r2SCAN with semicore states gives an O atom (bonded to 4 In at 2.11 to 2.38 Å) in amorphous InGaZnO4 of low density (5.24 g/cm³) (defect-free, quenched sample 2) (remark: such values missed their lab check; a learned potential made the glass) an oxygen-17 quadrupolar coupling C_Q of 2.70 MHz.